When tetragonal Co2Fe2N [P4/mmm, No. 123] (at 7.5 GPa) is calculated with optB88-vdW, the density of states N(E) averaged over approximately EF ± 0.2 eV is 1.008 states/eV per atom, the spin polarisation of the electronic states near the Fermi level is -21.30 % and the max. atomic spin moment ms is 2.179 μB.

We ran rSCAN on HfZr2VN4 [Pmm2] and found that its density of states N(E) averaged over approximately EF ± 0.2 eV is 0.339 states/eV per atom, its spin polarisation of the electronic states near the Fermi level is 15.97 % and its max. atomic spin moment ms is 1.984 μB.

We ran PBE on tetragonal Al2NbNi [I-4m2, No. 119] (on the lattice of NbRuAl2) and found that its density of states N(E) averaged over approximately EF ± 0.2 eV is 0.869 states/eV per atom, its average band velocity magnitude at EF is 2.697 10⁵ m/s and its max. atomic spin moment ms is 0.000 μB.

We ran PBEsol on rock-salt tin antimonide [Fm-3m, No. 225] and found that its density of states N(E) averaged over approximately EF ± 0.2 eV is 0.431 states/eV per atom and its average band velocity magnitude at EF is 13.88 10⁵ m/s.

We ran PBE on tetragonal CoGe6Ni2 [I4/mmm, No. 139] (on the lattice of CoNi2Si6) and found that its density of states N(E) averaged over approximately EF ± 0.2 eV is 0.222 states/eV per atom.

We ran LDA on an isolated sheet of titanium(III) oxychloride (-2.4% biaxial strain in its plane) and found that its density of states N(E) averaged over approximately EF ± 0.2 eV is 0.445 states/eV per atom, its energy relative to the unstrained structure is 12.32 meV/atom and its mean in-plane 2D stress (positive = tensile) is -4.176 N/m.

We ran r2SCAN on half-Heusler CuMgSb [F-43m, No. 216] (+1.5% biaxial strain in the (001) plane) and found that its density of states N(E) averaged over approximately EF ± 0.2 eV is 0.100 states/eV per atom.

When a sheet of In2Te3 is calculated with r2SCAN, the density of states N(E) averaged over approximately EF ± 0.2 eV is 0.256 states/eV per atom.